{"formula": "AlN", "case": "oxygen–hydrogen complex (O_N–H_i), charge +1, spin 1/2, about Cs symmetry, nucleus: Al with 3 N at 1.87 to 1.89 Å, 1 H at 1.96 Å and 1 O at 1.98 Å, 1.96 Å from the atom with the most spin, mean of 2 alike", "xc": "r2SCAN on HSE06 geometries", "remark": "this charge is never the stable one; the isotropic part lacks core polarization", "a_iso(²⁷Al) [MHz]": -23.7, "²⁷Al dipolar hyperfine coupling b (A∥ = a_iso + 2b) [MHz]": 1.85}
{"formula": "α-Al2O3", "sg": "R-3c", "case": "carbon–vacancy complex (CAl–VAl), charge +2, spin 2, about C1 symmetry, nucleus: Al with 6 O at 1.89 to 1.94 Å, part of the defect, 3.69 Å from the atom with the most spin", "xc": "PBEsol on HSE06 geometries", "remark": "the ground state is unsure; the isotropic part lacks core polarization", "a_iso(²⁷Al) [MHz]": -0.33, "²⁷Al dipolar hyperfine coupling b (A∥ = a_iso + 2b) [MHz]": 0.15}